Compound & System & Functional & Remark & Result \\
\hline
bare AlN(10$\bar{1}$0) following chlorine adsorption, 13.0 × 10¹⁴ cm⁻² Cl added & reaction 1/2 Cl2(g) → Cl(surface), 0.93 nm^2 surface supercell & RPBE//r2SCAN+rVV10 & not checked against measurements; a rebuilt layer, which a real surface needn't reach & average reaction energy from zero to this coverage -0.90 eV; coverage-averaged reaction energy, 8.6 nm⁻² → this coverage -0.38 eV \\
bare Ir(111) & reaction Me* + H* → CH4 (ligand's removal by adsorbed hydrogen; following CH4 → Me* + H*), 1.02 nm² cell & rev-vdW-DF2//r2SCAN+rVV10 & not checked against measurements & activation energy barrier (E$_a$) 0.66 eV; reverse barrier from the adsorbed products 0.68 eV \\
a-Si$_3$N$_4$ slab terminated by NH$_2$ (4.3 nm⁻²) and NH (4.3 nm⁻²) & reaction [C5H7O2]* + HfCl4 → Cl* + [C5H7O2]HfCl3 at a full inhibitor layer of acetylacetone (enol) (bound by Hacac + NH2* → C5H7O2* + NH3; 3.4 per nm²), 1.16 nm² surface unit cell, gas-phase pressure of 10 Pa & transition-state theory on ωB97M-V//r2SCAN+rVV10 & not checked against measurements; its edge-sharing tetrahedra may be unusually reactive; one patch of a glass that a learned potential made; the slab has a lower form; with estimated vibrations & log10 of the forward rate constant from the adsorbed state (s⁻¹) at 250 °C -16.5 \\
methyl-terminated OSG (SiCOH) with Me/Si ≈ 0.67 (Si$_{27}$C$_{18}$O$_{45}$H$_{54}$ cell) & reaction Si-CH3 + H2 → Si-H + CH4 of one molecule with one Si-CH3 bond, at one 1.84 Å bond picked for a low transition state, with the attacked Si bonded to 3 O and 1 C, and the leaving C to 3 H and 1 Si at angles of 110°, 111° and 112° to the bond, before the molecule comes & r2SCAN+rVV10 & the glass is a bond-switching model & atoms-in-molecules (AIM) charge on the Si undergoing attack 3.15 e; leaving C Bader charge -0.80 e \\
splitting of the silicon model compound SiH(SiH$_3$)$_2$-SiH$_3$ at the Si-Si bond by the NH$_2$O⁻ anion in water & extra explicit waters: 3, etchant: 1 M, mechanism: associative & DLPNO-CCSD(T)/CBS//B3LYP-D4 plus ωB97M-V/SMD solvation & this method missed its lab check; no saddle was found, so a constrained structure stands in for it & free energy of the second transition state (Si–Si bond breaking) with respect to the isolated reactants at 25 °C 63.4 kJ mol⁻¹ \\
scission of surface-bound AlH(CH$_3$) into surface-bound AlH and CH$_3$ on the Al/Rh termination of RhAl(110) & - & harmonic transition-state theory on RPBE//rev-vdW-DF2 & the barrier may be far too high, as the path may not begin at the reactant's lowest pose & log10 of the reverse rate coefficient in s⁻¹ per surface site at 300 °C, for unit coverages of the reacting species 9.3 \\
Cl⁻ formation from gas-phase NbFCl$_4$⁻ by neutral loss of NbFCl$_3$ & - & ωB97M-V//ωB97X-D3(BJ) & not checked against measurements & reaction energy for dissociation at 0 K 2.73 eV \\
Ru(0001) (clean surface) & reaction Ru(EtCp)(dmpd) → C14H19Ru* + H* (by C-H scission; Ru(EtCp)(dmpd) = (2,4-dimethylpentadienyl)(ethylcyclopentadienyl)ruthenium) at a full inhibitor layer of trimethoxy(propyl)silane (bound by Si(nPr)(OMe)3 → SiC6H15O3* + ½ H2; 1.9 per nm²), simulation cell cross-section 1.57 nm² & r2SCAN+rVV10 & not checked against measurements; a product has no bond to the surface, and might desorb & reaction energy with the products still adsorbed, referenced to the separated reactants 0.53 eV \\
gas-phase reaction of CuCl with NH$_3$ giving the oxidative-addition product CuH(NH$_2$)Cl & - & transition-state theory with Eckart tunneling on CCSD(T)//ωB97X-D3(BJ) & the same calculation in ωB97M-V missed its lab check on rates; needs a change of spin, so may be far slower; may be far slower at low pressure; the pair may be trapped as a complex; a path in another spin may be far faster; its basis overbinds saddles with such heavy atoms, so the barrier is probably too low & log10 of the high-pressure rate constant k$_∞$ (cm³ molecule⁻¹ s⁻¹) on the triplet potential energy surface at T = 100 °C -49.2; log10 of the high-pressure rate constant k$_∞$ (cm³ molecule⁻¹ s⁻¹) on the triplet potential energy surface at T = 200 °C -41.4; log10 of the high-pressure rate constant k$_∞$ (cm³ molecule⁻¹ s⁻¹) on the triplet potential energy surface at T = 300 °C -36.2; log10 of the high-pressure rate constant k$_∞$ (cm³ molecule⁻¹ s⁻¹) on the triplet potential energy surface at T = 400 °C -32.5 \\
SiHF$_3$(a) → SiHF$_2$(a) + F(a) on the Si-terminated (111) face of CoSi$_2$ & - & r2SCAN+rVV10//rev-vdW-DF2 & not checked against measurements & reaction energy for separately adsorbed reactants and products -0.43 eV \\
single Rh adatom on Rh(111) with 25% of the surface-layer atoms replaced by Zr & - & r2SCAN+rVV10 & this method missed its lab check on metal adatoms; the program warned about an electronic state; the slab's magnetism may be an artefact; the added element's arrangement is assumed & adsorption energy relative to the free atom (negative = bound) -4.673 eV \\
bcc Mo Σ3 (111)[1$\bar{1}$0] symmetric tilt grain boundary containing Cu solute & solute coverage of one atom per 0.69 nm² & r2SCAN & only its sign was checked against measurements & Rice-Wang change in work of separation per solute atom, solute at its most stable site on either fracture surface (negative if embrittling) -0.28 eV; change in work of separation per area, solute in the most favourable surface site on either side of the fracture -0.07 J/m2 \\